We ran DFT (PBEsol) on hexagonal La<sub>2</sub>Cu<sub>2</sub>I (P-6m2, #187) and found that its phonon-limited resistivity at 300 K is 83.8 μΩ cm.